Simulation summary

## clean Cu(111), Si atom (bonded to N and 3 C) of intact adsorbed SiMe3(NH2), at a coverage of 1.14/nm²
r²SCAN on r²SCAN+rVV10 geometries results
ground-state q_Bader(Si): 2.85 e

## interstitial Cl near the interface of amorphous Al2O3 on amorphous InGa3Zn2O8, 1.3 Å into the amorphous InGa3Zn2O8 from interface 2, bonded to 1 Ga + 1 In + 1 Zn at charge +1, bonded to 1 Ga + 1 Zn at charge -1
HISS results
remark: one site in one model; shallow levels aren't counted; includes a wider rearrangement of the stack; the defect moves or rebonds away from this site
thermodynamically stable charge state with E_F at the valence band maximum of amorphous InGa₃Zn₂O₈: 1 e
q at E_F = E_CBM of amorphous InGa₃Zn₂O₈: -1 e